Simulation summary

[r2SCAN with half a core hole] a-In–Ga–Zn–O with cation ratio In:Ga:Zn = 1:1:4, O atom (neighbours In at 2.15 Å (which has 6 O), In at 2.19 Å (6 O), In at 2.36 Å (6 O), Zn at 2.39 Å (5 O)), defect-free quenched configuration #4, spectral broadening 1 eV, measured ZnO peak used as the energy calibration standard (remark: such values missed their lab check; a learned potential made the glass): O K-edge absorption onset at a cross section of 0.25 Mb = 531.08 eV, O K-edge XAS centroid (528–548 eV) = 537.53 eV, O K-edge XANES peak energy (peak 1 of 2) = 532.9 eV, O K-edge absorption peak energy (2nd of 2 peaks) = 536.5 eV
[r2SCAN with a full core hole] amorphous In-Zn-O with In:Zn = 1:3, O atom (of those within 4 Å) whose 1s level changes most at an O vacancy (charge +2) (remark: such values missed their lab check; a learned potential made the glass; some sites include a lasting rearrangement of the glass): ⟨E_onset⟩ of the O K edge (mean of 16 sites, σ_abs = 0.25 Mb, broadening 1 eV, aligned to exp. ZnO peak) = 531.48 eV, onset energy E_onset of the O K absorption edge at 0.25 Mb (smallest of 16 site values, 1 eV broadening, calibrated against the measured ZnO peak) = 530.90 eV, O K-edge XANES onset energy (maximum across 16 sites, 0.25 Mb cross-section criterion, 1 eV broadening, energy scale aligned with the measured ZnO peak) = 531.87 eV, O K-edge onset std. dev. (1σ, 16 sites) = 0.27 eV, O K-edge absorption onset averaged over the 4 sites bonded to 2 In and 2 Zn (0.25 Mb threshold, 1 eV broadening, calibrated to the measured ZnO peak) = 531.48 eV, O K-edge absorption onset averaged over the 6 sites bonded to 1 In and 3 Zn (0.25 Mb threshold, 1 eV broadening, calibrated to the measured ZnO peak) = 531.67 eV
[r2SCAN with half a core hole] a-In–Ga–Zn–O with cation ratio In:Ga:Zn = 3:1:1, O atom (neighbours Ga at 1.87 Å (which has 5 O), In at 2.13 Å (5 O), In at 2.16 Å (6 O), In at 2.51 Å (6 O)), defect-free quenched configuration #2, spectral broadening 1 eV, measured ZnO peak used as the energy calibration standard (remark: such values missed their lab check; a learned potential made the glass): O K-edge absorption onset at a cross section of 0.25 Mb = 532.04 eV, O K-edge XAS centroid (528–548 eV) = 538.53 eV, O K-edge XANES peak energy (peak 1 of 4) = 533.9 eV, O K-edge absorption peak energy (2nd of 4 peaks) = 536.0 eV, oxygen K-edge NEXAFS peak position (3rd peak out of 4) = 538.1 eV, E_peak (O K-edge XAS, peak 4 of 4) = 545.8 eV
[LAK with a full core hole on r2SCAN geometries] amorphous In-Ga-O with In:Ga = 3:1, O atom (neighbours Ga at 1.86 Å (which has 4 O), Ga at 1.90 Å (4 O), In at 2.14 Å (6 O)), defect-free quenched configuration #1, spectral broadening 1 eV, measured ZnO peak used as the energy calibration standard (remark: such values missed their lab check; a learned potential made the glass): O K-edge absorption onset at a cross section of 0.25 Mb = 532.60 eV, O K-edge XAS centroid (528–548 eV) = 538.40 eV, O K-edge XANES peak energy (peak 1 of 3) = 535.3 eV, O K-edge absorption peak energy (2nd of 3 peaks) = 539.2 eV, oxygen K-edge NEXAFS peak position (3rd peak out of 3) = 544.7 eV
[LAK with a full core hole on r2SCAN geometries] amorphous Ga2O3, O atom (neighbours Ga at 1.93 Å (which has 4 O), Ga at 1.94 Å (4 O), Ga at 2.07 Å (5 O), Ga at 2.30 Å (5 O)), defect-free, quenched sample 1, 1 eV broadening, energy scale calibrated to ZnO's measured peak (remark: such values missed their lab check; a learned potential made the glass): O K-edge absorption onset at a cross section of 0.25 Mb = 532.98 eV, O K-edge XAS centroid (528–548 eV) = 538.33 eV, O K-edge XANES peak energy (peak 1 of 2) = 534.4 eV, O K-edge absorption peak energy (2nd of 2 peaks) = 538.9 eV
[r2SCAN with half a core hole] a-In–Ga–Zn–O with cation ratio In:Ga:Zn = 1:3:6, O atom (neighbours Zn at 1.93 Å (which has 4 O), Zn at 2.02 Å (5 O), Zn at 2.05 Å (4 O), In at 2.12 Å (5 O)), defect-free quenched configuration #3, spectral broadening 1 eV, measured ZnO peak used as the energy calibration standard (remark: such values missed their lab check; a learned potential made the glass): O K-edge absorption onset at a cross section of 0.25 Mb = 531.65 eV, O K-edge XAS centroid (528–548 eV) = 539.05 eV, O K-edge XANES peak energy (peak 1 of 4) = 534.4 eV, O K-edge absorption peak energy (2nd of 4 peaks) = 536.0 eV, oxygen K-edge NEXAFS peak position (3rd peak out of 4) = 537.8 eV, E_peak (O K-edge XAS, peak 4 of 4) = 541.2 eV
[r2SCAN with a full core hole] glassy In2O3, O atom (neighbours In at 2.09 Å (which has 6 O), In at 2.09 Å (5 O), In at 2.23 Å (5 O); 3.59 Å from the defect) at an O vacancy (charge +2; the missing O was bonded to 3 In; nearest metals In at 2.5 Å, In at 2.9 Å, In at 3.2 Å, In at 3.6 Å and In at 3.8 Å), broadening of 1 eV, energy axis shifted so the ZnO peak matches experiment (remark: such values missed their lab check; a learned potential made the glass; includes a lasting rearrangement of the glass): O K-edge absorption onset at a cross section of 0.25 Mb = 531.08 eV, O K-edge XAS centroid (528–548 eV) = 538.16 eV, O K-edge XANES peak energy (peak 1 of 4) = 532.8 eV, O K-edge absorption peak energy (2nd of 4 peaks) = 536.5 eV, oxygen K-edge NEXAFS peak position (3rd peak out of 4) = 538.1 eV, E_peak (O K-edge XAS, peak 4 of 4) = 545.3 eV
[r2SCAN with a full core hole] amorphous In-Ga-Zn oxide (In:Ga:Zn = 2:1:2), O atom (neighbours Ga at 1.83 Å (which has 4 O), Ga at 1.95 Å (5 O), In at 2.21 Å (6 O); 3.92 Å from the defect) at an O vacancy (charge 0; the missing O was bonded to 2 In, 1 Ga and 1 Zn; nearest metals Zn at 1.5 Å, In at 1.9 Å, Ga at 2.5 Å, In at 2.6 Å and Zn at 3.1 Å), 1 eV broadening, energy scale calibrated to ZnO's measured peak (remark: such values missed their lab check; a learned potential made the glass): O K-edge absorption onset at a cross section of 0.25 Mb = 532.39 eV, O K-edge XAS centroid (528–548 eV) = 538.75 eV, O K-edge XANES peak energy (peak 1 of 2) = 534.4 eV, O K-edge absorption peak energy (2nd of 2 peaks) = 537.3 eV
[LAK with a full core hole on r2SCAN geometries] amorphous In-Ga-O with In:Ga = 1:1, O atom (neighbours Ga at 1.84 Å (which has 4 O), In at 2.08 Å (6 O), In at 2.10 Å (5 O); 2.47 Å from the defect) at an O vacancy (charge 0; the missing O was bonded to 3 In and 1 Ga; nearest metals Ga at 1.7 Å, In at 2.0 Å, In at 2.5 Å, In at 2.7 Å and In at 3.2 Å), broadening of 1 eV, energy axis shifted so the ZnO peak matches experiment (remark: such values missed their lab check; a learned potential made the glass; it may ionize in a larger cell): O K-edge absorption onset at a cross section of 0.25 Mb = 531.71 eV, O K-edge XAS centroid (528–548 eV) = 538.41 eV, O K-edge XANES peak energy (peak 1 of 4) = 533.1 eV, O K-edge absorption peak energy (2nd of 4 peaks) = 534.9 eV, oxygen K-edge NEXAFS peak position (3rd peak out of 4) = 537.8 eV, E_peak (O K-edge XAS, peak 4 of 4) = 542.9 eV
[r2SCAN with half a core hole] a-In–Ga–Zn–O with cation ratio In:Ga:Zn = 5:1:3, O atom (neighbours Ga at 1.84 Å (which has 4 O), Zn at 1.94 Å (4 O), In at 2.08 Å (5 O); 3.46 Å from the defect) at an O vacancy (charge +2; the missing O was bonded to 3 In and 1 Zn; nearest metals Zn at 2.1 Å, In at 2.5 Å, In at 2.8 Å, In at 2.9 Å and Zn at 3.2 Å), broadening of 1 eV, energy axis shifted so the ZnO peak matches experiment (remark: such values missed their lab check; a learned potential made the glass; includes a lasting rearrangement of the glass): O K-edge absorption onset at a cross section of 0.25 Mb = 532.20 eV, O K-edge XAS centroid (528–548 eV) = 538.69 eV, O K-edge XANES peak energy (peak 1 of 2) = 536.6 eV, O K-edge absorption peak energy (2nd of 2 peaks) = 543.9 eV
[r2SCAN with half a core hole] InGaZnO4 quenched into the amorphous state at 270 K ps⁻¹, O atom (neighbours Ga at 1.82 Å (which has 4 O), In at 2.10 Å (5 O), In at 2.45 Å (6 O)), quenched structure 4 without defects, reorganized into a lower-energy form, spectrum broadened by 1 eV, energy scale aligned using the measured ZnO peak (remark: such values missed their lab check; a learned potential made the glass): O K-edge absorption onset at a cross section of 0.25 Mb = 531.12 eV, O K-edge XAS centroid (528–548 eV) = 538.52 eV, O K-edge XANES peak energy (peak 1 of 3) = 533.1 eV, O K-edge absorption peak energy (2nd of 3 peaks) = 538.5 eV, oxygen K-edge NEXAFS peak position (3rd peak out of 3) = 546.9 eV
[r2SCAN with a full core hole] a-In–Ga–Zn–O with cation ratio In:Ga:Zn = 4:2:3, O atom (of a hydroxyl; neighbours Zn at 2.02 Å (which has 4 O), Zn at 2.05 Å (4 O), In at 2.30 Å (6 O); H at 0.993 Å; 0.99 Å from the defect) at interstitial H (charge +1; as a hydroxyl; nearest metals Zn at 2.3 Å, Zn at 2.4 Å, In at 2.7 Å, In at 2.8 Å and Ga at 2.9 Å), broadening of 1 eV, energy axis shifted so the ZnO peak matches experiment (remark: such values missed their lab check; a learned potential made the glass; the structure isn't a minimum in HSE06; includes a lasting rearrangement of the glass): O K-edge absorption onset at a cross section of 0.25 Mb = 533.61 eV, O K-edge XAS centroid (528–548 eV) = 539.37 eV, O K-edge absorption peak energy (single peak) = 539.0 eV